First-principles data

When a substitutional In impurity at the W site in W-Pt compound WPt2 (Immm, No. 71) (1-in-9 replacement) is calculated with PET-OMat-S (machine-learned potential), the ΔE_sub is 0.48 eV.

When Co substituting for Hg in HgO (P3221) (1 in 12) is calculated with rVV10, the ΔE_sub is -0.36 eV.

When a substitutional Mg impurity at the Mo site in beta-MoB2 (1-in-8 replacement) is calculated with AM05 (remark: doubtful: it includes the strain energy of another functional's geometry), the ΔE_sub is 1.94 eV.

We ran BEEF-vdW on a substitutional Mn impurity at the Hg site in metacinnabar (HgS) (1-in-16 replacement) and found that its ΔE_sub is -1.34 eV.

We ran MACE-MPA-0 (machine-learned potential) on a substitutional Sb impurity at the Te site in ordered HgSe0.5Te0.5 (I-42d, No. 122) (1-in-8 replacement) and found that its ΔE_sub is 0.73 eV.

We ran MACE-MPA-0 (machine-learned potential) on a substitutional Si impurity at the Au site in β-Ti3Au (Pm-3n, No. 223) (1-in-8 replacement) and found that its ΔE_sub is -0.66 eV.

We ran HSE06+D3(BJ) on Mg substituting for Ta in 2H-TaSe2 (P63/mmc) (1 in 8) (remark: doubtful: it includes the strain energy of another functional's geometry) and found that its ΔE_sub is 1.59 eV.

When a substitutional Pb impurity at the Cu site in wurtzite CuH (1-in-18 replacement) is calculated with PBEsol, the ΔE_sub is 2.02 eV.

We ran r2SCAN on a substitutional Zr impurity at the Sc site in scandium rhodium gallium silicide Sc3RhGa3Si2 (P31m, No. 157) (1-in-9 replacement) and found that its ΔE_sub is 0.33 eV.

We ran r2SCAN on a substitutional Si impurity at the In site in rubidium potassium indium fluoride Rb2KInF6 (I4/m, No. 87) (1-in-4 replacement) and found that its ΔE_sub is -0.39 eV.

When a substitutional Pb impurity at the Pt site in Cr3Si-type Mo3Pt (1-in-8 replacement) is calculated with r²SCAN+SOC, the ΔE_sub is 2.08 eV.

When Cs substituting for Fr in Fr2Pd3Te4 (Fmmm) (1 in 8) is calculated with r2SCAN, the ΔE_sub is -0.11 eV.

When a substitutional La impurity at the Ca site in calcium scandium rhodium phosphide Ca2ScRh7P3 (I-4m2, No. 119) (1-in-4 replacement) is calculated with MS-B86bl (remark: doubtful: it includes the strain energy of another functional's geometry), the ΔE_sub is -1.08 eV.

When a substitutional Sc impurity at the Y site (14-fold site) in Mg-Y-Ir compound Mg3Y4Ir (P4/mmm, No. 123) (1-in-16 replacement) is calculated with PBEsol, the ΔE_sub is 0.13 eV.

When a substitutional In impurity at the Ti site in L12 TiAl3 (1-in-8 replacement) is calculated with r2SCAN, the ΔE_sub is 3.19 eV.

When Ge substituting for Al in Ti2MnPt2CuAl2 (P-4m2) (1 in 8) is calculated with PBEsol, the ΔE_sub is 1.15 eV.